Simulation summary

Compound; Symmetry; Case; Theory; Remark; Result; measured
KScBi2O6; R3; R3 order with 25% unlike pairs; TASK; -; theoretical E_gap 2.54 eV; -
C3H6N8O6; P-1; external pressure of 2 GPa; r2SCAN+D3(BJ); doubtful; hole effective mass mh* harmonically averaged over directions 3.995 mₑ; -
β-gallium(II) sulfide; -; external pressure of 4 GPa; r2SCAN+D3(BJ); -; theoretical E_gap 1.49 eV; GaS (P63/mmc) at ambient pressure: band gap = 2.5 eV
Hf2NbSe2Te4; P3m1; (0001) in-plane biaxial strain of +1.5%; r2SCAN+D3(BJ); -; out-of-plane strain ε⊥ for the (0001) orientation -0.838 %; -
SrAuSn2; Cmcm; -; r2SCAN; -; mean atomic volume 27.7 A^3/atom; -
Co3PtCu3; Imm2; -; LDA; doubtful: it includes the strain energy of another functional's geometry; heat of formation 0.12 eV per atom; -
Mg3CdPbSeTe4; Cm; -; PBEsol; -; mean atomic volume 34.4 A^3/atom; -
TiPtGe; P-43m; -; PET-OMat-S (machine-learned potential); -; "Voigt–Reuss–Hill shear modulus 41.37 GPa; Young's modulus (Voigt–Reuss–Hill average) 112.1 GPa; highest zone-center phonon frequency of the computed cell 341.6 cm-1; ΔE vs. F-43m order 245.8 meV/atom; Poisson's ratio from the Hill-averaged bulk and shear moduli 0.355; polycrystalline longitudinal sound velocity 4.452 km s⁻¹"; -
YCrNi6; P4/mmm; -; PBEsol; -; magnetization M 0.18 Bohr magnetons per atom; -
Cd2Be3S5; I-4m2; -; revTPSS; -; me* 0.25 mₑ; -
InYAl; P-62m; -; r2SCAN+rVV10; -; density of states N(E) averaged over approximately EF ± 0.2 eV 0.581 states/eV per atom; -
Ti2Co7; Fmmm; -; BEEF-vdW; -; theoretical E_gap 0.00 eV; -
NiTlTe; C2/m; -; HISS; -; theoretical E_gap 0.00 eV; -
Ti2Ag3; Cmcm; -; HSE06; -; heat of formation 0.04 eV per atom; -
SrHfPb2O6; F-43m; -; PBEsol; -; heat of formation -2.12 eV per atom; -
CrNi2Te4; C2/m; -; HSE06; doubtful; magnetization M 0.15 Bohr magnetons per atom; -
sulfur (S); P3221; +4.5% biaxial strain in (11-20), no Poisson relaxation; MACE-MPA-0+D3(BJ) (machine-learned potential); -; "elastic strain energy 16.38 meV/atom; mean biaxial stress (tension positive) 2.026 GPa"; -
CuNbO3; P21/c; +1.6% biaxial strain in the (100) plane; PBEsol; doubtful: two programs disagree under PBEsol; optical transition energy (median) 3.013 eV; -
HfTiAu2; C2/m; +2.4% strain applied along the [100] axis; HSE06; -; theoretical E_gap 0.00 eV; -
Sr2LiAgIn4Si2; Amm2; -; HSE06; -; mean atomic volume 24.2 A^3/atom; -
C24H20Si; P-421c; (110) in-plane biaxial strain of +0.5%; rVV10; doubtful: the cell isn't fully relaxed; "hole effective mass mh* harmonically averaged over directions 2.698 mₑ; elastic strain energy 0.057 meV/atom; mean biaxial stress (tension positive) 0.051 GPa"; -
Ni2Ag2Cu3Al3; Cm; external pressure of 3 GPa; LDA; -; density of states N(E) averaged over approximately EF ± 0.2 eV 0.381 states/eV per atom; -
TiV3In2Ge2; P3m1; -; BEEF-vdW; -; heat of formation 0.15 eV per atom; -
C28H24N2O4S4; P-1; external pressure of 0.5 GPa; PBEsol+D3(BJ); -; me* 2.12 mₑ; -
Al2SeSCl2; Pm; -; PET-OMAD-S+D3(BJ) (machine-learned potential); -; heat of formation -1.23 eV per atom; -
Ta2TiMo5; I4/mmm; -; PBEsol; -; heat of formation -0.15 eV per atom; -
InHf5N4; C2/m; -; PET-OMat-S (machine-learned potential); -; mean atomic volume 14.3 A^3/atom; -
Pt2Ge3; P63/mmc; -; PBEsol; -; heat of formation -0.41 eV per atom; -
silver zinc tin sulfide (Ag2ZnSnS4); P2; -; r2SCAN; -; theoretical E_gap 0.00 eV; -
InGaAl5P7; R3m; -; PBEsol; -; me* 0.33 mₑ; -
UAg2Ge2; I4/mmm; -; r2SCAN-L; -; magnetization M 0.57 Bohr magnetons per atom; -
HfTaW2C4; C2/m; (001) in-plane biaxial strain of -0.8%; r2SCAN; -; "length of lattice vector a 10.32 Å; lattice constant b 3.113 Å; unit-cell edge length c 5.517 Å; density 14.73 g/cm3; average distance from each atom to its closest neighbor 2.178 Å; shortest W nearest-neighbour distance 2.151 Å"; -